DFT results

Task: estimate the r2SCAN result for a neutral Se interstitial in Pb8S5Se3 (P-1) (32-atom cell).
Answer: largest displacement magnitude among host-lattice atoms 1.137 angstrom

Task: estimate the r2SCAN result for neutral interstitial lutetium (Lu_i) in La2YLuO6 (R3) (30-atom cell) (remark: doubtful: the cell, or its vacuum, may be too small for this result).
Answer: largest displacement magnitude among host-lattice atoms 1.756 angstrom

Task: estimate the PBEsol result for a neutral Mn interstitial in BaCuMnSe3 (Cmcm) (36-atom cell).
Answer: largest displacement magnitude among host-lattice atoms 3.557 angstrom

Q: What does r2SCAN give for neutral interstitial platinum (Pt_i) in ScPtGe (Pnma) (24-atom cell)?
A: The largest displacement magnitude among host-lattice atoms is 0.640 angstrom.

Task: estimate the r2SCAN result for a neutral Si interstitial in CuRhSiS4 (Imma) (56-atom cell).
Answer: largest displacement magnitude among host-lattice atoms 1.657 angstrom

Task: estimate the r2SCAN result for a neutral Pt vacancy (9-fold site) in Ca3Pt4Si2 (C2/m) (27-atom cell).
Answer: largest displacement magnitude among host-lattice atoms 0.270 angstrom

Q: What does r2SCAN give for a neutral H interstitial in RbMnO6I (P312) (27-atom cell)?
A: The largest displacement magnitude among host-lattice atoms is 0.220 angstrom.

Task: estimate the r2SCAN result for neutral interstitial carbon (C_i) in Zr4AuSnC2 (P-6m2) (32-atom cell).
Answer: largest displacement magnitude among host-lattice atoms 0.230 angstrom

Q: What does r2SCAN give for a neutral Y vacancy in Y2ScCu3 (P4/mmm) (24-atom cell)?
A: The largest displacement magnitude among host-lattice atoms is 0.858 angstrom.

Q: What does r2SCAN give for neutral interstitial gallium (Ga_i) in Au3GaAl2 (P21/m) (24-atom cell)?
A: The largest displacement magnitude among host-lattice atoms is 2.409 angstrom.

Q: What does PBEsol give for a neutral Li interstitial in SmC3O6H3 (R3m) (26-atom cell)?
A: The largest displacement magnitude among host-lattice atoms is 2.094 angstrom.

Task: estimate the r2SCAN result for a neutral O interstitial in TlCoCl3 (P63/mmc) (30-atom cell).
Answer: largest displacement magnitude among host-lattice atoms 0.688 angstrom

Task: estimate the r2SCAN result for a neutral hydrogen interstitial defect (H_i) in Sr2TlSbO6 (R-3) (30-atom cell).
Answer: largest displacement magnitude among host-lattice atoms 0.583 angstrom

Task: estimate the r2SCAN result for a neutral H interstitial in KTaO3 (Cmmm) (30-atom cell).
Answer: largest displacement magnitude among host-lattice atoms 0.167 angstrom

Task: estimate the r2SCAN result for a neutral hydrogen interstitial defect (H_i) in Sc4BiSb2 (I-42d) (28-atom cell).
Answer: largest displacement magnitude among host-lattice atoms 0.164 angstrom

Task: estimate the r2SCAN result for neutral interstitial antimony (Sb_i) in Ba2MgSbO6 (Fm-3m) (30-atom cell).
Answer: largest displacement magnitude among host-lattice atoms 1.850 angstrom

Task: estimate the rVV10 result for a neutral fluorine interstitial defect (F_i) in Bi2Sb2SeTe5 (C2/m) (30-atom cell).
Answer: largest displacement magnitude among host-lattice atoms 0.638 angstrom

Q: What does r2SCAN give for neutral interstitial nitrogen (N_i) in Sc2ZrGaN (P4/mmm) (40-atom cell)?
A: The largest displacement magnitude among host-lattice atoms is 0.192 angstrom.

Q: What does r2SCAN give for a neutral neon interstitial defect (Ne_i) in Mg6In2N (P4/mmm) (36-atom cell)?
A: The largest displacement magnitude among host-lattice atoms is 0.395 angstrom.

Task: estimate the r2SCAN result for a neutral K interstitial in RbKMgH4 (I4mm) (63-atom cell).
Answer: largest displacement magnitude among host-lattice atoms 0.475 angstrom

Q: What does r2SCAN give for neutral interstitial lutetium (Lu_i) in LuScTa2O8 (C2) (24-atom cell)?
A: The largest displacement magnitude among host-lattice atoms is 0.367 angstrom.

Q: What does r2SCAN give for neutral interstitial oxygen (O_i) in Rb4IrO4 (I4/m) (36-atom cell) (remark: not the ground state)?
A: The largest displacement magnitude among host-lattice atoms is 0.186 angstrom.

Q: What does r2SCAN give for a neutral N interstitial in Nb2Ge (I4/mcm) (24-atom cell)?
A: The largest displacement magnitude among host-lattice atoms is 0.099 angstrom.

Q: What does r2SCAN give for neutral interstitial barium (Ba_i) in NaBa2Ta3O9 (P-3m1) (30-atom cell)?
A: The largest displacement magnitude among host-lattice atoms is 0.749 angstrom.

Q: What does HSE06 give for a neutral fluorine interstitial defect (F_i) in NaGaGeO4 (I-4) (35-atom cell)?
A: The largest displacement magnitude among host-lattice atoms is 0.586 angstrom.

Task: estimate the r2SCAN result for a neutral copper interstitial defect (Cu_i) in AgIn5S4Se4 (P-42m) (28-atom cell).
Answer: largest displacement magnitude among host-lattice atoms 3.919 angstrom

Task: estimate the r2SCAN result for neutral interstitial silver (Ag_i) in PtAg15 (P-6m2) (32-atom cell).
Answer: largest displacement magnitude among host-lattice atoms 0.572 angstrom

Q: What does rVV10 give for a neutral Li interstitial in SiTe2 (C2/c) (36-atom cell)?
A: The largest displacement magnitude among host-lattice atoms is 0.185 angstrom.

Task: estimate the PBEsol result for a neutral Pb interstitial in Pb8S7Se (Cmmm) (32-atom cell).
Answer: largest displacement magnitude among host-lattice atoms 1.405 angstrom

Task: estimate the r2SCAN result for neutral interstitial calcium (Ca_i) in CaRuO4 (I41) (24-atom cell).
Answer: largest displacement magnitude among host-lattice atoms 0.545 angstrom

Task: estimate the r2SCAN result for a neutral copper interstitial defect (Cu_i) in InGa2AlAs4 (C2/m) (32-atom cell).
Answer: largest displacement magnitude among host-lattice atoms 0.351 angstrom

Q: What does r2SCAN give for a neutral nitrogen interstitial defect (N_i) in Sr3Cr2O8 (R-3m) (26-atom cell)?
A: The largest displacement magnitude among host-lattice atoms is 0.255 angstrom.